DFT results

We ran GW (G0W0@r2SCAN) on beryllium imide (BeNH) (space group P4/nmm, No. 129) (start: r²SCAN) and found that its calculated band gap is 5.9 eV.

We ran GGA-PBEsol on KYbIn5 (space group P4/mmm) and found that its resistivity at 300 K of a square wire 8 nm wide is 26.2 μΩ cm.

We ran PBEsol, from the optical spectrum on Al6Si4Sb (space group R-3c, No. 167) (wavelength: 350, thickness: 10) and found that its plasma energy of the free electrons is 5.78 eV.

When HfNb4MoSn2 (space group P-4m2, No. 115) is calculated with r²SCAN, the energy of formation is -0.2 eV/atom.

We ran r2SCAN+rVV10 on Cs2HgCdCl6 (space group Fm-3m, No. 225) and found that its density-of-states mass of the electrons is 0.23 mₑ, its electron mass in the lightest direction is 0.23 mₑ, its electron mass in the heaviest direction is 0.23 mₑ, its electrons' distance to the next band at their edge is 5.00 eV, its density-of-states mass of the holes is 4.20 mₑ and its hole mass in the lightest direction is 0.67 mₑ.

We ran rev-vdW-DF2 on ScSCl (space group Pmmn, No. 59) and found that its density is 2.71 g/cm³ and its energy above competing phases is 0 meV/atom.

We ran r²SCAN on RaSrPt2 (space group P-6m2, No. 187) and found that its density is 9.75 g/cm³, its cohesive energy is 4.46 eV/atom and its states at Fermi level is 0.144 per eV per atom.

When potassium cyanide (KCN) (space group R3m, No. 160) is calculated with HSE, the calculated least direct gap is 7.25 eV, the density is 1.80 g/cm³ and the energy above competing phases is 148 meV/atom. Measurements on KCN (Fm-3m) find a density of 1520 kg/m³ (289 K).

When CaFeO2 (space group P-4m2) is calculated with r2SCAN+rVV10, the density is 4.37 g/cm³, the energy above competing phases is 73 meV/atom and the cohesive energy is 5.53 eV/atom.

When NaCa3N (space group P6_3/mmc, No. 194) is calculated with r2SCAN+rVV10, the net moment is 0.0 μB/atom.

When BaAgBr3 (space group Cmcm, No. 63) is calculated with HSE, the calculated band gap is 3.5 eV.

We ran HSE on zinc cyanamide (ZnCN2) (space group P4_2/mmc, No. 131) and found that its energy of formation is 0.0 eV/atom.

We ran r2SCAN+rVV10 on MgBe2Cl6 (space group C2, No. 5) and found that its energy of formation is -1.8 eV/atom.

We ran r²SCAN on tungsten diphosphide (WP2) (space group C2/m, No. 12) and found that its density is 9.25 g/cm³, its cohesive energy is 5.30 eV/atom and its states at Fermi level is 0.25 per eV per atom. As measured, WP2 (C2/m) has a density of 9.3 g/cm³ (α).

When GaPN2 (space group Cc, No. 9) is calculated with HSE, the volume is 13 Å³/atom.

We ran GGA-PBEsol on UFe2SiC (space group Cmcm, No. 63) (wavelength: 450, thickness: 10) and found that its least plasma energy over polarisations is 2.09 eV, its reflectance at 450 nm is 48 %, its plasmonic quality −ε1/ε2 at 450 nm is 0.06, its lightness L* is 80, its redness a* is -1 and its yellowness b* is 8.